Calculated properties

HSE06 gives a free-standing 2D crystal of ordered Bi2Te0.5S2.5 a CBM depth below vacuum of 5.14 eV.